Calculated properties

Formula  Symmetry  Method  Result
Hf2Rh3In  P4/mmm  r²SCAN  bare conduction-electron plasma energy Ep 4.64 eV; smallest principal value of unscreened ħω_p 1.94 eV; lowest volume plasmon energy Ep 12.48 eV; percentage of solar radiation absorbed by an opaque slab 48 %; visible light transmission (VLT) through a 10 nm film 33 %; width of the energy range where the principal components of Re ε differ in sign 0.10 eV
Sc2Pd6Pt  Fmmm  r²SCAN  closest Sc–Pd contact distance 2.69 Å; closest Sc–Pt contact distance 2.73 Å
Cs2ThPu3O12  C2/m  HSE  calculated minimum direct band gap 2.22 eV
Ca5Ge2As6  Pbam  r²SCAN  average Bader volume of Ca 14.3 Å^3; average Bader volume of Ge 19.3 Å^3; average Bader volume of As 34.4 Å^3